Formula  Space group  Case  Method  Result
triclinic Zn2HgMgTe2Se2  P1, triclinic  -  r²SCAN  ΔE_f -0.70 eV atom⁻¹
monoclinic Ge3BiGaTe6  Cm, monoclinic  neutral germanium vacancy defect (VGe) (site 1 of 3), 33-atom supercell  LDA  electronic density of states near the Fermi level (within about 0.4 eV) 0.445 states/eV per atom
cubic Ir7Ti4Si6  Im-3m, cubic  titanium-site niobium (NbTi), sublattice concentration 1/8  GGA-PBEsol  electronic density of states near the Fermi level (within about 0.4 eV) 0.761 states/eV per atom
trigonal Ti2WSiC4  P3m1, trigonal  tungsten-site tantalum (TaW), sublattice concentration 1/4  GGA-PBEsol  substitutional energy -1.24 eV